Calculated properties

| compound | case | theory | remark | result |
|---|---|---|---|---|
| the reaction Ta(CH3)3Cl2* → Ta(CH3)2Cl2* + CH3* on Si-terminated TaSi2(10-12) | - | harmonic transition-state theory on r2SCAN+rVV10//rev-vdW-DF2 | the same calculation in rev-vdW-DF2 missed its lab check on barriers; the surface itself rearranges | log10 of the backward rate constant in s⁻¹ (300 °C, per site at unit coverages) -0.9 |
| C₂H₆* dissociation to 2 CH₃* on Ru(10-15) | - | harmonic transition-state theory on RPBE//rev-vdW-DF2 | - | log10 of the backward rate constant in s⁻¹ (300 °C, per site at unit coverages) -5.5; log10 of the reaction probability per collision from the gas (300 °C) -16.8 |
| the reaction MoO2I2* + Zn* → MoO2I* + ZnI* on Mo(110) | - | harmonic transition-state theory on rev-vdW-DF2 | this method missed its lab check on barriers; a bond is so stretched that an adsorbate may be little more than its pieces; the barrier may be too low, as DFT didn't follow the whole path | log10 of the backward rate constant in s⁻¹ (300 °C, per site at unit coverages) 1.6 |
| the reaction SiH3SiH2SiH2* → SiH3SiH2* + SiH2* on Co/Si-terminated CoSi(100) | - | harmonic transition-state theory on r2SCAN+rVV10//rev-vdW-DF2 | the same calculation in rev-vdW-DF2 missed its lab check on barriers; only an estimate, as no saddle converged; the slab's lower magnetic state isn't used | log10 of the backward rate constant in s⁻¹ (300 °C, per site at unit coverages) 7.1 |
| fragmentation of surface-bound SiBr₃N(CH₃)₂ into surface-bound N(CH₃)₂ and SiBr₃ on the silicon-terminated (10-11) face of MoSi₂ in its hexagonal form | - | harmonic transition-state theory on optB88-vdW//rev-vdW-DF2 | the same calculation in rev-vdW-DF2 missed its lab check on barriers; the surface itself rearranges; a lower path, on which other bonds change too, may exist | log10 of the backward rate constant in s⁻¹ (300 °C, per site at unit coverages) -3.6 |
| formation of CH₂* and C* from CH₂C* on the Si/Ti termination of C54-TiSi₂(131) (cell axes ordered a < b < c) | - | harmonic transition-state theory on optB88-vdW//rev-vdW-DF2 | the same calculation in rev-vdW-DF2 missed its lab check on barriers; the surface itself rearranges | log10 of the backward rate constant in s⁻¹ (300 °C, per site at unit coverages) 1.4 |
| Ir(111) surface reaction *Ir(acac)3 → *Ir(acac)2 + *acac | acac: acetylacetonate | harmonic transition-state theory on RPBE//rev-vdW-DF2 | the barrier may be far too high, as the path may not begin at the reactant's lowest pose; DFT didn't follow the whole path | log10 of the backward rate constant in s⁻¹ (300 °C, per site at unit coverages) -1.6; log10 of the reaction probability per collision from the gas (300 °C) -33.2 |
| transfer of one Cl atom from SiCl₃N(C(CH₃)(NCH(CH₃)₂))(CH(CH₃)₂)* to the Si-terminated CoSi₂(111) surface, leaving SiCl₂N(C(CH₃)(NCH(CH₃)₂))(CH(CH₃)₂)* | - | harmonic transition-state theory on RPBE//rev-vdW-DF2 | - | log10 of the backward rate constant in s⁻¹ (300 °C, per site at unit coverages) -4.1; log10 of the reaction probability per collision from the gas (300 °C) -27.3 |
| elementary step cyclo[C(CH₂CH₃)(SiI)CHCHCHCH]* → C5H4Et* + SiI* on δ-Ni₂Si(100) (Ni termination, cell axes b < a < c) | - | harmonic transition-state theory on r2SCAN+rVV10//rev-vdW-DF2 | the same calculation in rev-vdW-DF2 missed its lab check on barriers; a bond is so stretched that an adsorbate may be little more than its pieces; only an estimate, as no saddle converged | log10 of the backward rate constant in s⁻¹ (300 °C, per site at unit coverages) 2.7 |
| elementary step *Al(CH₃)₂ + *RhF₆ → *Al(CH₃)₂F + *RhF₅ on the Rh(111) surface | - | harmonic transition-state theory on RPBE//rev-vdW-DF2 | the saddle is only one stage's, and another may be higher; DFT didn't follow the whole path | log10 of the backward rate constant in s⁻¹ (300 °C, per site at unit coverages) -7.8 |
| reaction Ti(C6H6)* → Ti* + C6H6* on Al-terminated γ-TiAl(110) | - | harmonic transition-state theory on RPBE//rev-vdW-DF2 | - | log10 of the backward rate constant in s⁻¹ (300 °C, per site at unit coverages) 9.0 |
| cleavage of adsorbed cyclo[CH(SiI)CHCHCHCH] into adsorbed cyclopentadienyl and adsorbed SiI on the Si-terminated NbSi₂(10-12) surface | - | harmonic transition-state theory on rev-vdW-DF2 | this method missed its lab check on barriers; a pose with a barely broken bond is lower; the barrier may be too low, as DFT didn't follow the whole path | log10 of the backward rate constant in s⁻¹ (300 °C, per site at unit coverages) 5.8 |
| *WBr₃ → *WBr₂ + *Br over W(110) | - | harmonic transition-state theory on optB88-vdW//rev-vdW-DF2 | the same calculation in rev-vdW-DF2 missed its lab check on barriers; no saddle, as the path falls straight to the products; a reactant or product has no intact minimum; further bonds break past the saddle | log10 of the backward rate constant in s⁻¹ (300 °C, per site at unit coverages) 1.5 |
| surface reaction SiCl₃N(C(CH₃)(NCH₃))(CH₃)(ads) → Me-amd(ads) + SiCl₃(ads) on NiSi₂(111) (Si termination) | Me-amd: N,N'-dimethylacetamidinate | harmonic transition-state theory on optB88-vdW//rev-vdW-DF2 | the same calculation in rev-vdW-DF2 missed its lab check on barriers; only an estimate, as no saddle converged | log10 of the backward rate constant in s⁻¹ (300 °C, per site at unit coverages) -5.0; log10 of the reaction probability per collision from the gas (300 °C) -8.0 |
| *SiH₂Cl₂ → *SiHCl₂ + *H over Cu(111) | - | harmonic transition-state theory on RPBE//rev-vdW-DF2 | - | log10 of the backward rate constant in s⁻¹ (300 °C, per site at unit coverages) 9.0; log10 of the reaction probability per collision from the gas (300 °C) -7.5 |
| elementary step Al(C₂H₅)₃I* → Al(C₂H₅)₂I* + C₂H₅* on Al₃Sc(111) with mixed Al/Sc termination | - | harmonic transition-state theory on rev-vdW-DF2 | this method missed its lab check on barriers; an adsorbate has partly split; no saddle, as the path falls straight to the products | log10 of the backward rate constant in s⁻¹ (300 °C, per site at unit coverages) 2.5 |
| Ta(HI)(NH)I₄* decomposition to Ta(NH)I₄* and HI* over the N-terminated (10-11) facet of epsilon-TaN | - | harmonic transition-state theory on r2SCAN+rVV10//rev-vdW-DF2 | the same calculation in rev-vdW-DF2 missed its lab check on barriers; a reactant or product has no intact minimum; further bonds break past the saddle | log10 of the backward rate constant in s⁻¹ (300 °C, per site at unit coverages) -13.9 |
| the reaction Ta(N(CH3)2)5* + H* → Ta(N(CH3)2)4* + HN(CH3)2* on Al-terminated Al3Ta(110) | - | harmonic transition-state theory on r2SCAN+rVV10//rev-vdW-DF2 | the same calculation in rev-vdW-DF2 missed its lab check on barriers; the saddle is only one stage's, and another may be higher; DFT didn't follow the whole path | log10 of the backward rate constant in s⁻¹ (300 °C, per site at unit coverages) -8.4 |
| the reaction SiBr3N(CH3)2* → N(CH3)2* + SiBr3* on Si-terminated tetragonal WSi2(112) | - | harmonic transition-state theory on RPBE//rev-vdW-DF2 | the saddle is mainly another motion than the bond's breaking; further bonds break past the saddle | log10 of the backward rate constant in s⁻¹ (300 °C, per site at unit coverages) -8.9; log10 of the reaction probability per collision from the gas (300 °C) -17.0 |
| H₂O_ads + O_ads → 2 OH_ads over Mo₃Si(110) with Si termination | - | harmonic transition-state theory on optB88-vdW//rev-vdW-DF2 | the same calculation in rev-vdW-DF2 missed its lab check on barriers | log10 of the backward rate constant in s⁻¹ (300 °C, per site at unit coverages) 8.8 |
| cyclo[CCHCHCHCH]* → CHCHCHCHC* on Si-terminated PtSi(011) (b < a < c) | - | harmonic transition-state theory on optB88-vdW//rev-vdW-DF2 | the same calculation in rev-vdW-DF2 missed its lab check on barriers; the surface itself rearranges | log10 of the backward rate constant in s⁻¹ (300 °C) 1.3 |
| elementary step *SiHF₃ → *SiHF₂ + *F on the Ni/Si-terminated (010) facet of NiSi in the cell setting with b < a < c | - | harmonic transition-state theory on RPBE//rev-vdW-DF2 | the saddle has no imaginary mode on a rigid slab | log10 of the backward rate constant in s⁻¹ (300 °C, per site at unit coverages) 4.7; log10 of the reaction probability per collision from the gas (300 °C) -8.7 |
| the reaction Ni(Me-amd)* → Ni* + Me-amd* on Al/Ni-terminated NiAl(110) precovered with 4.3 CN per nm² | 0.94 nm² cell, Me-amd: N,N'-dimethylacetamidinate | harmonic transition-state theory on rev-vdW-DF2 | this method missed its lab check on clean surfaces' barriers; the layer rearranges into a higher form than its reference, and a lower one may exist; the saddle has no imaginary mode on a rigid slab; the search may have missed a lower arrangement of the layer | log10 of the backward rate constant in s⁻¹ (300 °C, per site at unit coverages) 6.8 |